DFT results

La<sub>5</sub>P<sub>4</sub>S(100) slab (#139), 8.4 Å film
functional: r²SCAN-L
remark: doubtful: it includes the strain energy of another functional's geometry
surface energy: 1.24 J/m2

Ag<sub>2</sub>HgGeSe<sub>2</sub>Te<sub>2</sub>(110) slab (#42), 15.3 Å film
functional: GAM
remark: doubtful: it includes the strain energy of another functional's geometry
surface energy: 0.17 J/m2

WPtCu(100) slab (#129), 5.5 Å film
functional: DFT-LDA
remark: doubtful: it includes the strain energy of another functional's geometry
surface energy: 2.73 J/m2

Y<sub>6</sub>FeSn<sub>2</sub>(10-10) slab (#189), 20.9 Å film
functional: DFT (PBEsol)
surface energy: 1.16 J/m2

SrCu<sub>3</sub>(10-10) slab (#194), 10.8 Å film
functional: r2SCAN meta-GGA
surface energy: 1.29 J/m2

CaLa<sub>2</sub>Pt<sub>2</sub>(100) slab (#127), 4.0 Å film
functional: HISS+SOC
remark: doubtful: it includes the strain energy of another functional's geometry
surface energy: 0.90 J/m2

HfTa<sub>5</sub>Mo<sub>4</sub>(101) slab (#123), 9.5 Å film
functional: DFT (PBEsol)
surface energy: 3.13 J/m2

Mg2CdS2Se (Cmc21), (100) surface, 18.5 Å film
functional: r²SCAN+D4
remark: doubtful: it includes the strain energy of another functional's geometry
surface energy: 0.69 J/m2

La3InSn3 (C2/m), (100) surface, 11.4 Å film
functional: DFT (PBEsol)
surface energy: 0.79 J/m2

AuInSb(11-20) slab (#156), 8.1 Å film
functional: HSE06 hybrid DFT
remark: doubtful: it includes the strain energy of another functional's geometry
surface energy: 0.55 J/m2

Y<sub>2</sub>Ni<sub>2</sub>Ga(100) slab (#71), 8.3 Å film
functional: DFT-LDA
remark: doubtful: it includes the strain energy of another functional's geometry
surface energy: 1.61 J/m2

PuPt<sub>2</sub>Si<sub>2</sub>(100) slab (#129), 4.2 Å film
functional: DFT (PBEsol)
remark: not the ground state
surface energy: 1.54 J/m2

Ti<sub>2</sub>VSi<sub>2</sub>(100) slab (#127), 12.9 Å film
functional: vdW-DF2
remark: doubtful: it includes the strain energy of another functional's geometry
surface energy: 2.12 J/m2

Cs<sub>2</sub>HgBr(001) slab (#63), 7.7 Å film
functional: r²SCAN+SOC
remark: doubtful: it includes the strain energy of another functional's geometry
surface energy: 0.19 J/m2

Pt<sub>4</sub>Pd<sub>5</sub>Ge<sub>4</sub>(101) slab (#87), 7.4 Å film
functional: HSE06 hybrid DFT
remark: doubtful: it includes the strain energy of another functional's geometry
surface energy: 1.19 J/m2

PdAuAgCu(110) slab (#99), 4.0 Å film
functional: EAM (force field)
surface energy: 1.33 J/m2

Pb2SeTe (Pmn21), (100) surface, 11.4 Å film
functional: DFT (PBEsol)
surface energy: 0.39 J/m2

Ir<sub>2</sub>PdSn<sub>4</sub>(10-11) slab (#166), 7.2 Å film
functional: r2SCAN meta-GGA
surface energy: 0.93 J/m2

BaCaSn (Pnma), (001) surface, 19.1 Å film
functional: PBEsol+D3(BJ)
remark: doubtful: it includes the strain energy of another functional's geometry
surface energy: 0.93 J/m2

Cu<sub>3</sub>Si<sub>2</sub>(10-11) slab (#166), 6.9 Å film
functional: r2SCAN meta-GGA
surface energy: 1.22 J/m2

ScAuAg(110) slab (#123), 9.9 Å film
functional: r²SCAN+SOC
remark: doubtful: it includes the strain energy of another functional's geometry
surface energy: 1.21 J/m2

TaH<sub>2</sub>(111) slab (#225), 5.2 Å film
functional: TM
surface energy: 1.41 J/m2

Ba4SbTe2Cl (I4/mmm), (100) surface, 10.3 Å film
functional: MACE-MPA-0 (machine-learned potential)
surface energy: 0.25 J/m2

Ca<sub>2</sub>Au<sub>2</sub>Zn(100) slab (#127), 3.7 Å film
functional: PET-MAD-S 1.6 (machine-learned potential)
surface energy: 0.88 J/m2

MgPbF<sub>6</sub>(11-20) slab (#148), 8.0 Å film
functional: r2SCAN meta-GGA
surface energy: 0.73 J/m2

Cs<sub>2</sub>TlCl<sub>5</sub>(100) slab (#107), 11.6 Å film
functional: PET-OMAD-S+D3(BJ) (machine-learned potential)
surface energy: 0.21 J/m2

VPd3Cu2 (P4/mmm), (110) surface, 11.6 Å film
functional: DFT (PBEsol)
surface energy: 2.02 J/m2

HfTa<sub>2</sub>Ge<sub>2</sub>(101) slab (#127), 12.5 Å film
functional: r2SCAN meta-GGA
surface energy: 2.37 J/m2

NaGeP(11-20) slab (#186), 10.9 Å film
functional: DFT-LDA
remark: doubtful: it includes the strain energy of another functional's geometry
surface energy: 0.85 J/m2

EuCdSn(10-10) slab (#186), 4.2 Å film
functional: HSE06 hybrid DFT
remark: doubtful: it includes the strain energy of another functional's geometry
surface energy: 0.89 J/m2

YbCuSb(11-20) slab (#186), 8.9 Å film
functional: SevenNet-l3i5 (machine-learned potential)
surface energy: 0.74 J/m2

In<sub>3</sub>Ga<sub>2</sub>PAs<sub>4</sub>(010) slab (#8), 6.2 Å film
functional: DFT (PBEsol)
surface energy: 0.65 J/m2